{"compound": "monoclinic Cl8KPb2Tl", "space_group": "P2/m, no. 10", "method": "r²SCAN+rVV10", "formation energy from the elements [eV atom⁻¹]": -1.4}
{"compound": "orthorhombic Co3Si", "space_group": "Pmmn, no. 59", "method": "DFT-r2SCAN", "formation energy from the elements [eV atom⁻¹]": -0.2}
{"compound": "Y6PtP2Se3", "space_group": "C2/m", "method": "DFT-r2SCAN", "formation energy from the elements [eV atom⁻¹]": -1.9}
{"compound": "rhombohedral F6K2LaRb", "space_group": "R3, no. 146", "method": "DFT-r2SCAN", "formation energy from the elements [eV atom⁻¹]": -3.5}
{"compound": "Nb6CrRu", "space_group": "I4/mmm", "method": "DFT-r2SCAN", "formation energy from the elements [eV atom⁻¹]": -0.1}
{"compound": "monoclinic FeNiP4", "space_group": "P2/m, no. 10", "method": "DFT-r2SCAN", "formation energy from the elements [eV atom⁻¹]": -0.4}
{"compound": "hexagonal Al3CuGe2Hf3", "space_group": "P-62m, no. 189", "method": "DFT-r2SCAN", "formation energy from the elements [eV atom⁻¹]": -0.5}
{"compound": "tetragonal ScTi4Zn5", "space_group": "P4/mmm, no. 123", "method": "DFT-r2SCAN", "formation energy from the elements [eV atom⁻¹]": -0.3}
{"compound": "Ce4PaO10", "space_group": "I4/m", "method": "DFT-r2SCAN", "formation energy from the elements [eV atom⁻¹]": -3.8}
{"compound": "cubic AsBr6Cs2K", "space_group": "Fm-3m, no. 225", "method": "r²SCAN+rVV10", "formation energy from the elements [eV atom⁻¹]": -1.4}
{"compound": "tetragonal GaMnPd2", "space_group": "I4/mmm, no. 139", "method": "DFT-r2SCAN", "formation energy from the elements [eV atom⁻¹]": -0.6, "measured": "GaMnPd2 (L21, Fm-3m): formation enthalpy = -218 kJ/mol"}
{"compound": "cubic AgNi3O", "space_group": "Pm-3m, no. 221", "method": "DFT-r2SCAN", "formation energy from the elements [eV atom⁻¹]": -0.2}
{"compound": "hexagonal BGe3Tb5", "space_group": "P63/mcm, no. 193", "method": "DFT-r2SCAN", "formation energy from the elements [eV atom⁻¹]": -0.8}
{"compound": "monoclinic AgO6Sr5", "space_group": "C2/m, no. 12", "method": "DFT-r2SCAN", "formation energy from the elements [eV atom⁻¹]": -2.5}
{"compound": "Ba2AmZrO6", "space_group": "P4/mmm", "method": "DFT-r2SCAN", "formation energy from the elements [eV atom⁻¹]": -3.3}
{"compound": "tetragonal GaMg5Sn4", "space_group": "P4/mmm, no. 123", "method": "DFT-r2SCAN", "formation energy from the elements [eV atom⁻¹]": -0.1}
{"compound": "Eu2Mn5Al12", "space_group": "R-3m", "method": "DFT-r2SCAN", "formation energy from the elements [eV atom⁻¹]": -0.3}
{"compound": "Sc2NS", "space_group": "P63/mmc", "method": "DFT-r2SCAN", "formation energy from the elements [eV atom⁻¹]": -2.1}
{"compound": "hexagonal GeMnRh", "space_group": "P63/mmc, no. 194", "method": "DFT-r2SCAN", "formation energy from the elements [eV atom⁻¹]": -0.5}
{"compound": "monoclinic BrIO2Sc2", "space_group": "C2/m, no. 12", "method": "r²SCAN+rVV10", "formation energy from the elements [eV atom⁻¹]": -3.0}
{"compound": "tetragonal FePt6Ta", "space_group": "P4/mmm, no. 123", "method": "DFT-r2SCAN", "formation energy from the elements [eV atom⁻¹]": -0.6}
{"compound": "tetragonal AsNi12Sn3", "space_group": "P4/mmm, no. 123", "method": "DFT-r2SCAN", "formation energy from the elements [eV atom⁻¹]": -0.1}
{"compound": "tetragonal GaMg2Rh3", "space_group": "P4/mmm, no. 123", "method": "DFT-r2SCAN", "formation energy from the elements [eV atom⁻¹]": -0.6}
{"compound": "rhombohedral Ac2GeTe", "space_group": "R-3m, no. 166", "method": "r²SCAN+rVV10", "formation energy from the elements [eV atom⁻¹]": -1.4}